Calculations on Zr6Co23 (space group Fm-3m) with r²SCAN yield a largest site-resolved magnetic moment of 2.15 μB, a saturation magnetic polarisation J_s of 1.02 T, an absolute value of the spin polarization at E_F of 23 % and a magnetic energy difference ΔE = E_other − E_FM (lowest-energy other order) of 54 meV per magnetic atom.
With r2SCAN+rVV10, we obtain for Mg2Ga2O5 (space group Ima2) a density of 4.85 g/cm3, an energy above the convex hull of competing phases of 152 meV/atom and a crystal binding energy relative to isolated atoms of 5.09 eV per atom.
When Cu2ZnSiTe4 (stannite, I-42m) is measured, the band gap is 1.47 eV (300 K, direct). Calculations on Cu2ZnSiTe4 (space group I-4) with HSE06 yield a calculated E_g (direct) of 1.47 eV.
Calculations on ZrSn2F8 (space group P-1) with HSE06 yield a calculated band gap of 4.85 eV.
With r²SCAN, we obtain for double perovskite Sr2MnMoO6 (space group P21/c) a net magnetic moment μ of 0.00 μB/atom.
With r²SCAN, we obtain for a Ti3TcZn2(001) slab (space group P4/mmm) a r²SCAN adsorption energy of F of -2.332 eV.
Calculations on SiTeS (space group P21/c) with DD-r2SCANH with spin-orbit coupling yield a calculated band gap of 2.59 eV.
Calculations on a Cu5Si2(112) slab (space group C2/m) with r²SCAN yield a work function φ of 4.84 eV.